C7H7NS4W (space group P-1, no. 2) by r²SCAN+rVV10 → average Bader volume of N 12.8 Å^3, average Bader volume of H 6.2 Å^3, average Bader volume of W 13.9 Å^3, average Bader volume of C 9.6 Å^3, average Bader volume of S 29.6 Å^3
Ag1 Hf1 Pd1 (space group Cmcm, no. 63) by DFT-r2SCAN → average Bader volume of Hf 13.6 Å^3, average Bader volume of Pd 20.4 Å^3, average Bader volume of Ag 18.6 Å^3
K3 Se4 Ta1 (space group Pnma, no. 62) by r²SCAN+rVV10 → average Bader volume of K 22.6 Å^3, average Bader volume of Ta 16.2 Å^3, average Bader volume of Se 42.8 Å^3
Al4 Nb3 Ti2 (space group C2/m, no. 12) by DFT-r2SCAN → average Bader volume of Ti 11.8 Å^3, average Bader volume of Nb 20.1 Å^3, average Bader volume of Al 16.3 Å^3
K1 O4 Tl1 U1 (space group I4mm, no. 107) by DFT-r2SCAN → average Bader volume of K 20.6 Å^3, average Bader volume of Tl 29.8 Å^3, average Bader volume of U 14.0 Å^3, average Bader volume of O 15.8 Å^3
Cl6 Cs1 Na2 Sb1 (space group R3, no. 146) by r²SCAN+rVV10 → average Bader volume of Cs 38.6 Å^3, average Bader volume of Na 9.1 Å^3, average Bader volume of Sb 20.1 Å^3, average Bader volume of Cl 34.7 Å^3
C7H5Cl2FN2O3 (space group P-1, no. 2) by r²SCAN+rVV10 → average Bader volume of C 7.0 Å^3, average Bader volume of H 3.8 Å^3, average Bader volume of O 15.5 Å^3, average Bader volume of N 15.3 Å^3, average Bader volume of Cl 28.5 Å^3, average Bader volume of F 15.1 Å^3
Ac2BiNiO6 (space group C2/m) by r²SCAN+U → average Bader volume of Bi 14.4 Å^3, average Bader volume of Ni 8.7 Å^3, average Bader volume of Ac 21.4 Å^3, average Bader volume of O 13.2 Å^3
Pt2 Y3 (space group P-3m1, no. 164) by DFT-r2SCAN → average Bader volume of Y 16.8 Å^3, average Bader volume of Pt 36.4 Å^3
C8H6Cl2HgN4 (space group P2/c) by r²SCAN+rVV10 → average Bader volume of Hg 19.1 Å^3, average Bader volume of C 8.9 Å^3, average Bader volume of N 15.0 Å^3, average Bader volume of H 5.7 Å^3, average Bader volume of Cl 29.7 Å^3
Dy1 N2 P1 (space group Pmmn, no. 59) by DFT-r2SCAN → average Bader volume of Dy 14.2 Å^3, average Bader volume of P 15.2 Å^3, average Bader volume of N 16.3 Å^3
C10H13ClO2 (space group P2_1, no. 4) by r²SCAN+rVV10 → average Bader volume of C 9.3 Å^3, average Bader volume of H 6.4 Å^3, average Bader volume of O 13.9 Å^3, average Bader volume of Cl 28.6 Å^3
Ge1 Ir1 Ti1 (space group P-62c, no. 190) by DFT-r2SCAN → average Bader volume of Ti 9.8 Å^3, average Bader volume of Ir 21.5 Å^3, average Bader volume of Ge 15.1 Å^3
Bi3 Na1 O10 P2 (space group P1, no. 1) by DFT-r2SCAN → average Bader volume of Na 8.8 Å^3, average Bader volume of Bi 18.9 Å^3, average Bader volume of P 2.8 Å^3, average Bader volume of O 15.4 Å^3
Ag2 Al3 Y3 (space group Cmcm, no. 63) by DFT-r2SCAN → average Bader volume of Y 17.5 Å^3, average Bader volume of Ag 29.9 Å^3, average Bader volume of Al 22.3 Å^3
C18H18O5 (space group C2) by r²SCAN+rVV10 → average Bader volume of C 9.4 Å^3, average Bader volume of H 6.3 Å^3, average Bader volume of O 15.3 Å^3
LaYC3 (space group I213) by DFT-r2SCAN → average Bader volume of La 20.3 Å^3, average Bader volume of Y 15.7 Å^3, average Bader volume of C 14.0 Å^3
Br4 Cl2 Mo1 Tl2 (space group C2/m, no. 12) by r²SCAN+U+rVV10 → average Bader volume of Tl 30.2 Å^3, average Bader volume of Mo 13.1 Å^3, average Bader volume of Br 32.6 Å^3, average Bader volume of Cl 27.8 Å^3
AlB2-type HfB2 by DFT-r2SCAN → average Bader volume of Hf 11.5 Å^3, average Bader volume of B 9.1 Å^3
Ac2 Ir1 Te1 (space group R-3m, no. 166) by r²SCAN+rVV10 → average Bader volume of Ac 26.5 Å^3, average Bader volume of Ir 35.2 Å^3, average Bader volume of Te 44.0 Å^3
As1 Be1 H1 (space group Pmc2_1, no. 26) by DFT-r2SCAN → average Bader volume of Be 2.3 Å^3, average Bader volume of As 27.3 Å^3, average Bader volume of H 9.3 Å^3
As4 Hf1 Ni2 Pd2 Ti2 (space group Pm, no. 6) by DFT-r2SCAN → average Bader volume of Hf 13.4 Å^3, average Bader volume of Ti 10.5 Å^3, average Bader volume of Ni 13.1 Å^3, average Bader volume of Pd 17.4 Å^3, average Bader volume of As 20.2 Å^3
B1 Bi2 Ti4 (space group I4/m, no. 87) by DFT-r2SCAN → average Bader volume of Ti 12.1 Å^3, average Bader volume of B 13.3 Å^3, average Bader volume of Bi 34.0 Å^3
YFeGe3 (space group Cmcm) by DFT-r2SCAN → average Bader volume of Y 15.5 Å^3, average Bader volume of Fe 12.3 Å^3, average Bader volume of Ge 20.5 Å^3